First-principles data

SnGeSi₂O₈ (space group C2, No. 5) / DFT-LDA / average volume per atom: 13 Å³/atom
Hg₂Y₂Cs₂Se₅S (space group Amm2, No. 38) / vdW-DF-cx / average volume per atom: 30 Å³/atom